DFT results

## Zr2Ta (space group P6/mmm, #191)
SOGGA results
energy of formation: 0.2 eV/atom

## In4AuCu (space group P4/mmm, #123)
WC results
density of states within about 0.4 eV of the Fermi level: 0.320 states/eV per atom

## Zn3Cd3Se5Te (space group P3m1, #156)
r2SCAN meta-GGA results
lattice constant a: 4.213 Å
lattice constant c: 20.86 Å
density: 5.468 g/cm³
mean distance to the nearest neighbour: 2.532 Å

## AsNO (space group Cc, #9)
HSE06 hybrid DFT results
remark: without LO-TO splitting
top optical phonon: 1048 cm-1

## Rh2AlAu3S6 (space group C2/m, #12)
r2SCAN meta-GGA results
mean distance from Rh to its 6 nearest neighbours: 2.367 Å
mean distance from Al to its 6 nearest neighbours: 2.395 Å

## BeBa3N2S (space group P4/mmm, #123)
HISS+SOC results
calculated smallest direct gap: 1.238 eV
hole mass (harmonic mean over directions): 0.756 m_e

## Pd2ScY (space group Fm-3m, #225), lattice parameters set to YScCu2 values
DFT (PBEsol) results
density of states within about 0.2 eV of the Fermi level: 0.658 states/eV per atom
mean Fermi velocity: 6.044 10⁵ m/s
Drude plasma energy (mean over directions): 6.558 eV
resistivity times mean free path, ρλ (mean over directions): 8.029 10⁻¹⁶ Ω m²

## IrBaBr6 (space group R-3m, #166)
r2SCAN meta-GGA results
density of states within about 0.2 eV of the Fermi level: 0.811 states/eV per atom